Computed values

* Ba6PtAu2Zn (R3), V(Au)^{×} defect (next to 6 Ba and 1 Pt), pure-element reservoirs, 30-atom supercell: r2SCAN formation energy 1.42 eV
* Sr2In2O5, (100)-oriented film, thickness: approx. 14 Å, indexing: ordered cell, substitution: Ba for outermost Sr: HISS E_vac − E_VBM 4.46 eV
* Nb4GeC2Sb (P-6m2): PET-OMAD-S (machine-learned potential) single-crystal elastic constant C44 116.1 GPa, ν (Hill average) 0.292, longitudinal wave speed cL in a polycrystal 5.913 km s⁻¹, S-wave velocity of the polycrystalline material 3.206 km s⁻¹, θD from elastic constants 433.6 K
* Ti4C3Bi (P63/mmc), Hf(Ti) defect (6-fold site), 12.5% Hf doping: r2SCAN electronic DOS in a window of about ±0.4 eV centered on the Fermi energy 0.475 states/eV per atom
* TlGaF6 (R-3), Ge substituting for Tl, 1 in 4: LDA (remark: doubtful: it includes the strain energy of another functional's geometry) ΔE_sub -1.85 eV
* Ca2Ga6SiGe (Amm2): PET-OMat-S (machine-learned potential) formation enthalpy -0.28 eV per atom
* Mn2AlSi (P4/mmm), (110) surface, 4.1 Å film: HSE06 (remark: doubtful: it includes the strain energy of another functional's geometry) γ_surf -0.05 J m⁻²
* Sc2BiSbO8 (Immm): WC theoretical Eg 0.56 eV